Simulation summary

According to r²SCAN, Li2Sr2Ge3 (Cmcm) has an unscreened Drude plasma energy of 2.59 eV, a lowest bare plasma energy over all polarisations of 1.93 eV, a position of the lowest plasmon resonance of 12.82 eV, a percentage of solar radiation absorbed by an opaque slab of 61 %, a fraction of daylight transmitted by a 10-nm-thick film of 43 % and an energy width ΔE of the hyperbolic window of 0.00 eV.